Compound, Space group, Case, Functional, ΔH at tensile strain ε = 30% [meV/atom]
hexagonal tungsten carbide (WC), P-6m2, "WC-type, [2-1-10] tension under a constant hydrostatic pressure of 8 GPa, other stress components relaxed, stress and strain relative to the hydrostatic state", r2SCAN, 931.9